Computed values

When the tungsten recoil atom in WS2 (2H phase, CN = 6 (S), 150-atom supercell, T = 0 K, r2SCAN+rVV10 lattice parameters, v₀ ∥ [-1 0.52 0.48 0.11], 36° from a bond axis, miss distance 0.9 Å to the W atom 3.0 Å ahead, single MD trajectory, 35.7 eV PKA) is calculated with r2SCAN molecular dynamics, the potential energy over the perfect crystal's (at 94.41 fs) is 21.02 eV, the potential energy over the perfect crystal's (at 140 fs) is 24.95 eV, the potential energy over the perfect crystal's (at 210.35 fs) is 24.64 eV, the potential energy over the perfect crystal's (at 314.52 fs) is 22.01 eV, the potential energy over the perfect crystal's (at 471.14 fs) is 21.52 eV and the potential energy over the perfect crystal's (at 704.32 fs) is 18.14 eV.

We ran r2SCAN+rVV10 on a surface In atom (bonded to 3 P, and to S of the adsorbate; 0.2 Å below the adsorbate-free surface's top heavy atom) beside the adsorbed product of the step H2S → SH* + H* (H2S dissociates at a bond to H) on bare, unpassivated (110) InP (coverage = 0.68/nm2) (remark: the product may have lower forms) and found that its shortest bond length In-P is 2.53 Å, its longest bond length In-P is 2.65 Å and its bond length In-S (to the adsorbate) is 2.43 Å.

When CHCHCHCHC* → CHCCHCHC* + H* on Al/Cu-terminated η2-CuAl(001) (axes b < c < a) is calculated with r2SCAN+rVV10//rev-vdW-DF2 (remark: the same calculation in rev-vdW-DF2 missed its lab check), the activation barrier from the adsorbed reactant is 1.54 eV.

We ran LAK with a full core hole on r2SCAN geometries on an O atom (neighbours Ga at 1.81 Å (which has 4 O), In at 2.11 Å (6 O), In at 2.15 Å (5 O)) in amorphous In-Ga-Zn oxide (In:Ga:Zn = 2:3:1) (defect-free, quenched sample 8, 1 eV broadening, energy scale calibrated to ZnO's measured peak) (remark: such values missed their lab check; a learned potential made the glass) and found that its onset of the O K-edge absorption (where the cross-section reaches 0.25 Mb) is 532.13 eV, its centroid of the O K-edge absorption (over 528 to 548 eV) is 538.25 eV, its peak energy of the O K-edge absorption (1st of 3 peaks) is 533.7 eV, its peak energy of the O K-edge absorption (2nd of 3 peaks) is 538.3 eV and its peak energy of the O K-edge absorption (3rd of 3 peaks) is 545.3 eV.

When SiH4* → SiH3* + H* on Si-terminated C54-TiSi2(111) with 15.4 F/nm² preadsorbed (lateral cell area: 1.36 nm²) is calculated with harmonic transition-state theory on RPBE//rev-vdW-DF2 (remark: the layer has a lower arrangement that the search missed; the surface itself rearranges; counts from the reactant's rearranged layer; may include a further rebuilding of the surface; the barrier may be too low, as DFT didn't follow the whole path), the log10 of the reaction probability per collision from the gas (300 °C, if the layer doesn't block it) is -21.0.

We ran harmonic transition-state theory on optB88-vdW//rev-vdW-DF2 on the elementary step SiH3N(CH3)2* → SiH2N(CH3)2* + H* on the Co/Si-terminated CoSi(100) surface precovered by 0.6 iPr-dad nm⁻² (1.56 nm² cell, iPr-dad: 1,4-diisopropyl-1,4-diazabutadiene) (remark: the same calculation in rev-vdW-DF2 missed its lab check on clean surfaces' barriers; may be too fast, as any rise to the separated fragments isn't counted) and found that its log10 of the reaction probability per collision from the gas (300 °C, if the layer doesn't block it) is 0.0.

When non-polar orthorhombic (Pbcn) Hf0.5Zr0.5O2 with S on 6.25% of the anion sites (unstressed, disorder represented by a single Hf16Zr16O60S4 quasirandom cell) is calculated with r2SCAN+rVV10, the effective coordination number of S is 3.9 and the mean bond length of S is 2.559 Å.

We ran r2SCAN+rVV10 on Al/Al(111), single adatom at a B-type step with alternating Al and Co edge atoms (remark: this method missed its lab check on barriers; the adatom is metastable, as it's lower once it enters or rearranges the surface; the slab's magnetism may be an artefact; the clean slab's structure differs between functionals; the added element's arrangement is assumed) and found that its hopping barrier on the upper terrace is 0.163 eV, its barrier for descending the step by a hop, from its upper edge is 0.130 eV, its Ehrlich-Schwoebel barrier by a hop (descent saddle less terrace saddle) is -0.033 eV, its barrier for descending the step by exchange, from its upper edge is 0.130 eV and its Ehrlich-Schwoebel barrier by exchange (descent saddle less terrace saddle) is -0.033 eV.

When the conversion of adsorbed CH3OH to adsorbed CH3O plus adsorbed hydrogen on Ru(0001) covered beforehand by 1.3 COD per nm² (1.59 nm² cell, cod: 1,5-cyclooctadiene) is calculated with harmonic transition-state theory on RPBE//rev-vdW-DF2, the log10 of the forward rate constant in s⁻¹ (200 °C) is 7.0, the log10 of the forward rate constant in s⁻¹ (300 °C) is 8.0, the log10 of the forward rate constant in s⁻¹ (400 °C) is 8.7 and the log10 of the backward rate constant in s⁻¹ (300 °C, per site at unit coverages) is 4.5.

We ran CCSD(T)//ωB97X-D3(BJ) on the gas-phase dissociative ionization e⁻ + InF3(NHMe2) → InF2(NHMe2)⁺ + F + 2 e⁻ (remark: not checked against measurements) and found that its thermochemical threshold energy at 0 K is 12.13 eV.

We ran r2SCAN meta-GGA on substitutional P on the Si site with added H near the SiO2/4H-SiC{0001} interface (4H-SiC(0001) Si-face/SiO2, interface no. 1, 5.8 Å on the semiconductor side) (remark: one site in one model; the passivant doesn't stay bonded at the defect; not checked against measurements) and found that its binding energy (positive if bound) relative to a free H atom (Fermi level at the VBM of 4H-SiC) is 0.97 eV, its binding energy (positive if bound) relative to a free H atom (Fermi level at mid-gap of 4H-SiC) is 0.28 eV and its binding energy (positive if bound) relative to a free H atom (Fermi level at the CBM of 4H-SiC) is 1.58 eV.

We ran LAK on r2SCAN geometries on an O atom (bonded to 2 In and 2 Ga; 3.99 Å from the defect) at an O vacancy holding one H (charge -1; as H on metal; the missing O was bonded to 2 In and 2 Ga; nearest metals Ga at 1.7 Å, Ga at 1.9 Å, In at 2.9 Å, In at 3.4 Å and In at 3.4 Å) in amorphous multicomponent oxide with In, Ga and Zn cations in a mole ratio of 3:2:1 (remark: such values missed their lab check; a learned potential made the glass; it may ionize in a larger cell; metals trap two of the electrons, and in HSE06 such forms are almost never as stable as charge +1; includes a lasting rearrangement of the glass) and found that its quadrupole coupling C_Q of ¹⁷O is -3.28 MHz.

When a free-standing (101) slab, 0.44 nm thick, of Al3Zr (I4/mmm, No. 139) (D023, 9 atomic planes, Al on top and bottom, termination cut 0.49 Å over the next Al layer) is calculated with PBEsol on rescaled r2SCAN geometries (remark: the relaxation wasn't fully converged; functionals differ widely on its moments), the largest atomic magnetic moment is 0.00 μB.

When a surface O atom (bonded to 2 Hf, and to Mo of the adsorbate; 0.3 Å below the adsorbate-free surface's top heavy atom) beside intact adsorbed MoF6 on HfO2(001) (monoclinic, fluorinated, bridging F: 7.6 nm⁻²) (coverage = 0.95/nm2) is calculated with HSE06 ΔSCF on r2SCAN+rVV10 geometries (remark: its lab check passed, but had no case like this; one of several forms of this termination; the surface is metastable, as it has a lower form; partly dissociated, with a bond stretched by over 18%; at best metastable, as a reacted form is lower), the core-level O 1s binding energy (from the vacuum level of the adsorbate-free surface, calibrated to one measured line) is 538.08 eV and the core-level O 1s binding-energy shift (relative to the substrate's own line) is 1.60 eV.

When As on B's site next to Si on B's site in cubic BAs (F-43m) (in its lowest form at each charge) is calculated with DD-r2SCAN (remark: not checked against measurements), the relaxation volume (charge 0) is 30.4 Å³, the slope of the formation energy with tensile biaxial strain in the (001) plane (charge 0, minimum over orientations) is -466 meV/%, the slope of the formation energy with tensile biaxial strain in the (001) plane (charge 0, maximum over orientations) is -338 meV/%, the slope of the formation energy with tensile strain under uniaxial stress along [110] (charge 0, minimum over orientations) is -238 meV/% and the slope of the formation energy with tensile strain under uniaxial stress along [110] (charge 0, maximum over orientations) is -122 meV/%.

When one He atom in vitreous Hf2Si2O5N2 (at one cell's bottleneck, in a ring of 1 Hf, 5 Si, 4 N and 2 O atoms, centred 1.98 Å from the nearest atom of the undisturbed glass, closest contact He to O 2.17 Å) is calculated with r2SCAN on r2SCAN+rVV10 geometries (remark: not checked against measurements; a learned potential made the glass), the barrier to permeation (highest point of the easiest path through the glass, relative to the free gas) is 0.62 eV and the barrier to diffusion (highest point of the easiest path through the glass, relative to the lowest site) is 0.55 eV.